crystal & space group & case & theory & remark & result \\
\hline
Cs$_{2}$ScTlCl$_{6}$ & Fm$\bar{3}$m & - & HSE06 & - & calculated lowest direct bandgap 4.546 eV \\
GdRu$_{2}$Zn$_{10}$ & Cmcm & - & PBE+U & - & net spin moment 0.59 μB/atom \\
Co$_{3}$Ni$_{2}$Si$_{10}$ & C2/m & +1% uniaxial deformation along [001] & PBE & - & density of states within about 0.4 eV of the Fermi energy 0.235 states/eV per atom; E$_{strained}$ − E$_{unstrained}$ 1.092 meV per atom; uniaxial stress (tension positive) 2.478 GPa \\
CoAl$_{2}$ & P$\bar{3}$m1 & - & PBEsol & without LO-TO splitting & top zone-centre optical mode 349 cm^-1 \\